Computed values

## FePd5(010) surface (space group Cmmm), 22.9 Å thick layer
PBEsol results
E_surf: 1.81 J m⁻²

## Ag4Sn(110) surface (space group I4/m), 13.8 Å thick layer
PBEsol results
E_surf: 1.10 J m⁻²

## Cs2RuO2Cl4(100) surface (space group I4/mmm), 14.5 Å thick layer
HISS+SOC results
remark: doubtful: it includes the strain energy of another functional's geometry
E_surf: 0.07 J m⁻²

## Fr2AgAuCl6(100) surface (space group I4/mmm), 14.5 Å thick layer
HISS results
remark: doubtful: it includes the strain energy of another functional's geometry
E_surf: 0.10 J m⁻²

## Rh2O3(II)-type iron sesquioxide(100) surface (space group Pbcn), 3.4 Å thick layer
r2SCAN results
E_surf: 1.03 J m⁻²
measured: Fe2O3 (R-3c): mean surface energy 1.357 J/m²

## AuIn6Bi2(100) surface (space group P2/m), 13.4 Å thick layer
PBEsol results
E_surf: 0.51 J m⁻²

## Ga3NP2 (space group Imm2), (010) surface, 16.4 Å film
LDA results
remark: doubtful: it includes the strain energy of another functional's geometry
E_surf: 1.03 J m⁻²

## La2Zr3Zn2(11-20) surface (space group R3m), 10.2 Å thick layer
r²SCAN+SOC results
remark: doubtful: it includes the strain energy of another functional's geometry
E_surf: 1.18 J m⁻²